Simulation summary

We ran r2SCAN on a substitutional Ca atom in cubic diamond (carbon) (remark: this charge state isn't settled) and found that its Bader charge of the Ca atom (defect charge 0) is 1.07 e.
When O at an interstitial site in amorphous Ga-Zn oxide (Ga:Zn = 1:1 at. ratio) (at a site where it rests at charge 0 as a peroxide ion, with O bonded to Zn at 2.10 Å, Ga at 2.25 Å, Ga at 2.27 Å, Zn at 2.34 Å, and O bonded to Zn at 1.98 Å, Zn at 2.06 Å, Zn at 2.06 Å) is calculated with r2SCAN (remark: a learned potential made the glass; not checked against measurements, and a related check on crystals missed; the RPA puts such levels lower in energy; one site in one model), the transition level below conduction band (0/-2) is 1.24 eV.
When the reaction OH(surface) + HF(g) → F(surface) + H2O(g) on InGaZnO₄ (amorphous, OH-terminated, rearranged) with F substituted for OH at an areal density of 0.9 nm⁻² (1.16 nm² surface cell) is calculated with RPBE//r²SCAN+rVV10 (remark: not checked against measurements; one patch of a glass that a learned potential made), the mean reaction energy (from zero up to this coverage) is -0.48 eV.
We ran r²SCAN with semicore states on an O atom (bonded to 1 In, 1 Ga and 2 Zn at 1.93 to 2.19 Å) in amorphous In-Ga-Zn oxide (In:Ga:Zn = 1:1:2) (defect-free, quenched sample 4) (remark: such values missed their lab check; a learned potential made the glass) and found that its quadrupole coupling C_Q of ¹⁷O is 2.27 MHz.
When the etch step *Ti + *NH2 + HBr(g) → *Ti-Br + NH3(g) (HBr turning NH2 into NH3; once the site has reacted with 2 HBr) on bare TiN(100) surface (1.16 nm² surface cell) is calculated with transition-state theory on r²SCAN+rVV10 (remark: not checked against measurements; a barrierless path may exist), the log10 of the rate constant of crossing the barrier in s⁻¹ (from the start of the path, 25 °C) is 4.3, the log10 of the rate constant of crossing the barrier in s⁻¹ (from the start of the path, 250 °C) is 8.0 and the log10 of the rate constant of crossing the barrier in s⁻¹ (from the start of the path, 600 °C) is 10.0.
When NO adsorbed on Si-terminated CoSi2(111) precovered with 2.7 Co per nm² (1.12 nm² cell) is calculated with rev-vdW-DF2 (remark: the program warned about an electronic state), the shortest bond from adsorbate N to surface Co is 1.64 Å and the N-O bond length within the adsorbate is 1.17 Å.
When the gas-phase reaction SiCl2(NH2Me) → SiCl2 + MeNH2 is calculated with a collision-limit estimate on CCSD(T)//PBE0-D3(BJ) (remark: not checked against measurements), the log10 of an upper bound on the high-pressure rate constant in s⁻¹ (200 °C) is 6.3, the log10 of an upper bound on the high-pressure rate constant in s⁻¹ (300 °C) is 8.3 and the log10 of an upper bound on the high-pressure rate constant in s⁻¹ (400 °C) is 9.7.
When the Hf + Hf system (two neutral atoms in free space) (lowest electronic state found, interaction energy divided by the bare nuclear Coulomb repulsion) is calculated with scalar-relativistic r²SCAN (remark: not checked against measurements), the screening function (0.9 Å apart) is 0.00518 and the screening function (1 Å apart) is 0.00340.
When a missing N atom in hexagonal boron nitride (expt. lattice, Q = -1) is calculated with r2SCAN (remark: such values missed their lab check, which had only other elements), the initial-state B 1s binding-energy shift from the perfect crystal (one atom 3.8 Å from the defect's centre) is -0.85 eV.
When Ir(211) with adsorbed CH₃CHCH₂ is calculated with rev-vdW-DF2 (remark: this method missed its lab check), the adsorption energy (negative if bound) is -2.00 eV and the formation energy (against CH4(g) and H2(g)) is 0.83 eV.
We ran HSE06-D3//r²SCAN+rVV10 on SiH4 adsorbed on chlorinated α-Al2O3(0001), with 5.1 terminal Cl and 5.1 bridging OH per nm² (molecular adsorption, coverage 0.73 nm⁻²) (remark: not checked against measurements) and found that its adsorption energy (negative if bound) is -0.27 eV.
We ran r²SCAN+rVV10//rev-vdW-DF2 on cyclic surface species [CH₂CH₂CH₂CH₂CH₂] on the Si termination of NiSi₂(111) (remark: the same calculation in rev-vdW-DF2 missed its lab check on binding energies) and found that its harmonic free energy of adsorption at 10 Pa (200 °C) is 0.74 eV, its harmonic free energy of adsorption at 10 Pa (300 °C) is 0.97 eV and its harmonic free energy of adsorption at 10 Pa (400 °C) is 1.20 eV.
We ran B2GP-PLYP-D3(BJ)//ωB97X-D3(BJ) on the gas-phase dissociation SnH3(vinyl) → SnH3 + C2H3 (remark: not checked against measurements) and found that its bond dissociation energy at 0 K is 3.25 eV.
When a Cu-for-Hf substitution in ferroelectric orthorhombic hafnium dioxide is calculated with HSE06 (remark: this method missed its lab check on levels), the zero phonon line (hole capture at charge -3) is 4.18 eV, the relaxation energy (hole capture at charge -3) is 1.64 eV, the mean phonon energy (hole capture at charge -3) is 48 meV, the lower bound on the Huang Rhys factor (hole capture at charge -3) is 34.0, the classical barrier to nonradiative capture (hole capture at charge -3) is 0.99 eV and the emission peak if radiative (hole capture at charge -3) is 2.54 eV.
We ran ωB97M-V/SMD//B3LYP-D4 on the second activated complex formed as F⁻ breaks the Si–N bond of Si(CH₃)(NH₂)₂-NHSiH₃ (a cluster mimicking SiCN) in aqueous solution (3 further explicit waters, etchant at 1 mol/L, associative path; at this point: H transfer) and found that its Si-N Wiberg bond order (bond to the leaving group) is 0.43, its intrinsic atomic orbital charge on the central Si is 1.70 e and its intrinsic atomic orbital charge on the leaving N is -1.04 e.
We ran PBEsol ΔSCF on r²SCAN geometries on an O atom (bonded to 1 Al at 1.84 Å and 2 Hf at 2.01 to 2.15 Å; bonded to the added Al; 4.4 Å into the amorphous HfO2 from the electrode's outer plane) at Al on N's site (2.6 Å into the amorphous HfO2 from the electrode's outer plane) in a stack of amorphous HfO2 between TiN(001) electrodes (remark: atoms' shifts narrowly missed their lab check; one small model of the interface; the stack has a lower, rebuilt form; includes a wider rearrangement of the stack; atoms move off their sites; the oxide's binding energies are probably too high) and found that its core-level O 1s binding energy (from the Fermi level, calibrated to one measured line) is 531.89 eV.
We ran ωB97M-V/SMD//B3LYP-D4 on the intermediate in the aqueous cleavage of the Si-C bond of Si(OH)2F-CH3 (a cluster model of a low-k organosilicate) by acid hydrolysis with H3O⁺ (3 further explicit waters, etchant at 1 mol/L, associative path; at this point: adduct) and found that its Si-C Wiberg bond order (bond to the leaving group) is 0.80, its intrinsic atomic orbital charge on the central Si is 1.85 e and its intrinsic atomic orbital charge on the leaving C is -0.93 e.
When interstitial H in amorphous In-Zn oxide (In:Zn = 5:1) (174-atom sample no. 3, Fermi level at the conduction band minimum, against ½H2) is calculated with HSE06 (remark: a learned potential made the glass; the activation energy is too high, to judge by measurements; corrected for the glass's own relaxation), the lowest formation energy plus long-range migration barrier (charge +1) is -0.52 eV.
We ran rev-vdW-DF2//r²SCAN+rVV10 on RuCp2 adsorbed on hydroxylated wurtzite ZnO(0001), with 5.6 bridging OH per nm² (molecular adsorption, coverage 0.92 nm⁻²) (remark: not checked against measurements; the slab has an unscreened polarization field) and found that its adsorption energy (negative if bound) is -0.56 eV.
When an O atom (bonded to 1 In and 2 Ga; 3.80 Å from the defect) at interstitial H (charge -1; as a hydroxyl; nearest metals Zn at 2.1 Å, Zn at 2.3 Å, Ga at 2.3 Å, In at 2.7 Å and In at 3.0 Å) in amorphous mixed oxide of indium, gallium and zinc in the atomic proportions 2:1:1 is calculated with r2SCAN (remark: such values missed their lab check; a learned potential made the glass; it may ionize in a larger cell; metals trap two of the electrons, and in HSE06 such forms are almost never as stable as charge +1), the quadrupole coupling C_Q of ¹⁷O is 5.76 MHz and the field-gradient asymmetry η is 0.79.
When an O atom (bonded to 1 In and 3 Zn; 2.86 Å from the defect) at interstitial H (charge -1; as H on metal; nearest metals Zn at 1.6 Å, Zn at 1.7 Å, In at 2.7 Å, Zn at 2.7 Å and In at 2.8 Å) in amorphous In-Zn oxide (In:Zn = 1:3) is calculated with r2SCAN (remark: not checked against measurements; a learned potential made the glass; usually not the lowest form at this charge; without the cell's charged background, about 0.2 eV higher per unit of positive charge; with the core hole its sign may differ), the initial-state O 1s binding-energy shift (relative to its element's mean in the defect-free film) is 0.47 eV and the initial-state O 1s binding-energy shift (relative to the same atom without the defect) is 0.26 eV.
When gaseous Ru(C10H14)(C10H8) (C10H14 has SMILES CC1=CCC2C=CCC1C2, C10H8 has SMILES c1ccc2ccccc2c1) (from the crystal with space group P21/c, 4 formula units per primitive cell) is calculated with rev-vdW-DF2, the dipole moment is 1.11 D and the mean Ru-C bond length is 2.229 Å.
When Zr on Si's site next to interstitial O in α-quartz SiO2 in P3221 (charge +2, spin 1, about C1 symmetry, nucleus: Zr with 5 O at 1.89 to 2.36 Å, part of the defect, 3.45 Å from the atom with the most spin) is calculated with r²SCAN on HSE06 geometries (remark: the isotropic part is numerically unsure by about 3 MHz; the isotropic part lacks core polarization; in a test radical the isotropic part was over 25% off the all-electron value), the isotropic ⁹¹Zr hyperfine coupling a is 0.65 MHz.
We ran HSE06 on O at an interstitial site next to O at an interstitial site in 4H-carborundum (4H polytype, charge +1, spin 1/2, about Cs symmetry, nucleus: Si with 2 O at 1.58 to 1.70 Å and 2 C at 1.78 Å, 2.61 Å from the atom with the most spin) (remark: this charge is never the stable one; the isotropic part lacks core polarization) and found that its isotropic ²⁹Si hyperfine coupling a is -18.9 MHz and its axial ²⁹Si hyperfine coupling b (A∥ = a + 2b) is -5.23 MHz.
When tetragonal (P42/nmc) ZrO2 with Ti on 18.8% of the cation sites (stress-free, one quasi-random Zr26Ti6O64 cell) is calculated with LDA (remark: not checked against measurements), the mean optical permittivity is 5.84.
When the reaction Hf(OtBu)4 → Hf(OtBu)3* + OtBu* (Hf(OtBu)4 = tetrakis(tert-butoxo)hafnium) on bare Cu(111) (1.48 nm² cell) is calculated with r²SCAN+rVV10 (remark: crowded by its periodic images), the Hf-O distance at the transition state (a bond that the reaction breaks) is 3.09 Å, the lower bound on the transition state's imaginary frequency is 57 cm-1 and the zero-point correction to the transition-state energy (relative to the separated reactants) is -0.06 eV.
When diffusion of the Si vacancy along the coincidence interface of tetragonal MoSi2(110) with bcc Ta(110) (3:7 coincidence cell, rotation angle 24.7°, Ta strained by 1.4% and -3.1%) is calculated with r2SCAN (remark: this method missed its lab check; an idealized interface), the segregation energy from the same defect in bulk MoSi2 (negative if bound) is -0.71 eV.
When the gas-phase dissociative ionization e⁻ + AlH(NHMe) → Al(NHMe) + H⁺ + 2 e⁻ is calculated with CCSD(T)//ωB97X-D3(BJ) (remark: not checked against measurements), the thermochemical threshold energy at 0 K is 15.38 eV.
When a surface Ru atom (bonded to 6 Al and 4 Ru, and to In of the adsorbate; level with the adsorbate-free surface's top heavy atom; one of 2 alike) beside reacted InMe3 (split into CH3In (on Al and Ru) and 2 × CH3 (on Al and Ru)) on bare RuAl(110) surface (surface coverage 1.00 nm⁻²) is calculated with r²SCAN on r²SCAN+rVV10 geometries (remark: other products may be lower), the Bader charge of Ru (ground state) is -1.88 e, the Bader charge of Ru (with the core hole, counting its charge) is -1.70 e and the range of the initial-state Ru 3d5/2 shifts over the like atoms (highest less lowest) is 0.08 eV.
We ran PBEsol ΔSCF on r²SCAN+rVV10 geometries on a surface Mo atom (bonded to O and 10 Mo, and to F of the adsorbate; 1.1 Å below the adsorbate-free surface's top heavy atom; one of 4 alike) beside reacted XeF2 (split into Xe (with no bond to the surface) and 2 × F (on Mo)) on Mo(110), with half a layer of O in threefold hollows (2×1) (coverage 0.89 per nm²) (remark: its lab check passed, but had no case like this; other products may be lower) and found that its core-level Mo 3d5/2 binding energy (from the Fermi level, calibrated to one measured line) is 228.08 eV and its core-level Mo 3d5/2 binding-energy shift (relative to the substrate's own line) is 0.18 eV.
We ran transition-state theory on r²SCAN-D4//PBE0-D3(BJ) on the gas-phase reaction B(vinyl)3 → BH(vinyl)2 + C2H2 (remark: not checked against measurements) and found that its log10 of the high-pressure rate constant in s⁻¹ (200 °C) is -10.0, its log10 of the high-pressure rate constant in s⁻¹ (300 °C) is -5.7 and its log10 of the high-pressure rate constant in s⁻¹ (400 °C) is -2.6.
We ran ωB97X-D3(BJ) on gaseous BBr3(PMe3)⁻ (doublet, in loosely held pieces, anion of: tribromo(trimethylphosphine)boron) and found that its zero-point energy is 3.299 eV.